Crystal; System; Method; Remark; Result
reaction Hf(N(CH3)2)2(NH2)(Cp)* + H* → Hf(N(CH3)2)(NH2)(Cp)* + HN(CH3)2* on Hf/N-terminated HfN(100); -; harmonic transition-state theory on r2SCAN+rVV10//rev-vdW-DF2; "the same calculation in rev-vdW-DF2 missed its lab check on barriers; a much lower path may exist"; "log₁₀(k1/s⁻¹), forward step, per site with θ = 1 for each adsorbed reactant, T = 200 °C -10.2; log₁₀(k1/s⁻¹), forward step, per site with θ = 1 for each adsorbed reactant, T = 300 °C -6.0; log₁₀(k1/s⁻¹), forward step, per site with θ = 1 for each adsorbed reactant, T = 400 °C -3.1; log10 of the reverse rate constant in s⁻¹ at 300 °C, per site at unit coverages -1.5"
reaction Si3H8* → SiH3SiH2* + SiH3* on Ni/Si-terminated NiSi(111) precovered with 1.9 dmap per nm²; 1.54 nm² cell, dmap: 1-dimethylamino-2-propoxide; harmonic transition-state theory on optB88-vdW//rev-vdW-DF2; "the same calculation in rev-vdW-DF2 missed its lab check on clean surfaces' barriers; an adsorbed state may be short-lived; it may split as it lands; the layer has a lower arrangement that the search missed; getting through the layer probably has a higher barrier; only an estimate, as no saddle converged"; "lg(k_fwd/s⁻¹) at 200 °C 1.1; lg(k_fwd/s⁻¹) at 300 °C 2.7; lg(k_fwd/s⁻¹) at 400 °C 3.8"
the reaction SiH3Cl* → SiH3* + Cl* on Si-terminated NiSi2(111) precovered with 15.6 Si per nm²; 1.15 nm² cell; harmonic transition-state theory on rev-vdW-DF2; this method missed its lab check on clean surfaces' barriers; "lg(k_fwd/s⁻¹) at 200 °C 4.7; lg(k_fwd/s⁻¹) at 300 °C 6.0; lg(k_fwd/s⁻¹) at 400 °C 6.9; log10 γ at 300 °C, γ = reaction probability per gas-surface collision -6.7"
dissociation of adsorbed CH3C(C)CH3 into CH3C(C)CH2* and H* on Al-terminated ZrAl3(110) (D0₂₃ structure); -; harmonic transition-state theory on r2SCAN+rVV10//rev-vdW-DF2; the same calculation in rev-vdW-DF2 missed its lab check on barriers; "lg(k_fwd/s⁻¹) at 200 °C -0.6; lg(k_fwd/s⁻¹) at 300 °C 1.7; lg(k_fwd/s⁻¹) at 400 °C 3.4; log10 of the reverse rate constant in s⁻¹ at 300 °C, per site at unit coverages 3.2"